DFT results

CaRhZn₂ (#160) | PBEsol | enthalpy of formation: -0.32 eV atom⁻¹
Ag₅F₄Br (#87) | HSE06 | enthalpy of formation: -0.96 eV atom⁻¹
YPd2As2 (P-3m1) | r²SCAN | enthalpy of formation: -0.89 eV atom⁻¹
Zr4ZnSnC2 (P-6m2) | HSE06 (remark: doubtful: it includes the strain energy of another functional's geometry) | enthalpy of formation: -0.78 eV atom⁻¹
TeOF2 (Pca21) | LDA (remark: doubtful: it includes the strain energy of another functional's geometry) | enthalpy of formation: -1.90 eV atom⁻¹
Nb₂Ru₆B (#225) | rVV10 | enthalpy of formation: -0.28 eV atom⁻¹
ordered Cs₀.₅Rb₀.₅Mg₀.₂₅Cd₀.₇₅P (#42) | PBEsol | enthalpy of formation: -0.43 eV atom⁻¹
RbGaC₂O₆ (#148) | r2SCAN+D3(BJ) | enthalpy of formation: -1.80 eV atom⁻¹
Al7P3As4 (R3m) | PBEsol | enthalpy of formation: -0.49 eV atom⁻¹
AlB₃N₃Sb (#160) | HSE06 | enthalpy of formation: -0.18 eV atom⁻¹
Al₂GaSb₃ (#146) | TPSS | enthalpy of formation: -0.12 eV atom⁻¹
Ga2PSb (I-42d) | LDA | enthalpy of formation: -0.24 eV atom⁻¹